First-principles data

Task: estimate the ωB97M-V/SMD//B3LYP-D4 result for the second transition state in the aqueous cleavage of the Si-P bond of SiF3-PH2 (a cluster model of phosphorus-doped silicon) by water (3 further explicit waters, in pure water, associative path; at this point: H transfer).
Answer: Wiberg index of the scissile Si–P bond to the leaving group 0.90, IAO partial charge of the central Si 1.74 e and intrinsic atomic orbital (IAO) charge of the departing phosphorus -0.22 e